Computed values

Calculations on H adsorbed on Si/Ti-terminated TiSi(210) (axes b < c < a, 1.0 H atoms/nm², most stable site) with BEEF-vdW on rescaled rev-vdW-DF2 geometries (remark: the same calculation in rev-vdW-DF2 missed its lab check on pure metals) yield a chemisorption energy of hydrogen (reference: 0.5 H₂ gas, exothermic negative) of -0.09 eV. Calculations on Na interstitial at the c-screw threading dislocation of AlN (P6₃mc) ([0001] Burgers vector, [0001] line, energetically preferred core among those found, defect–defect distance along the line 10.0 Å) with dielectric-dependent r2SCAN hybrid on r2SCAN geometries (remark: the same calculation in r2SCAN missed its lab check in Si; the core shifts or is rebuilt, so it depends on the defects' spacing) yield an E_b to the dislocation (E_b > 0 attractive), E_F at midgap, q_core = -1, q_bulk = +1 of 4.06 eV. Calculations on a Pt substitutional on Nb (Pt_{Nb}) in NbSi₂ (P6₂22) (chemical potentials bounded by the elemental phases or spontaneous vacancy formation, competing compounds not considered) with PBEsol on r2SCAN geometries (remark: not checked against measurements) yield a Pt impurity formation energy in the Nb-rich limit, referenced to bulk Pt of 1.66 eV and a Pt impurity formation energy in the Si-rich limit, referenced to bulk Pt of -0.31 eV. Calculations on a single Nb adatom at a square-microfacet (A-type) step on the Ag(111) surface with transition-state theory on r2SCAN+rVV10 (remark: this method missed its lab check on barriers; the adatom is metastable, as it's lower once it enters or rearranges the surface; only a scale, as the barrier is under 3 kT) yield an intralayer hop rate per path on the terrace, 25 °C of 4.4e+11 s⁻¹, an intralayer hop rate per path on the terrace, 100 °C of 5.2e+11 s⁻¹, an intralayer hop rate per path on the terrace, 250 °C of 6.3e+11 s⁻¹ and an intralayer hop rate per path on the terrace, 400 °C of 7e+11 s⁻¹.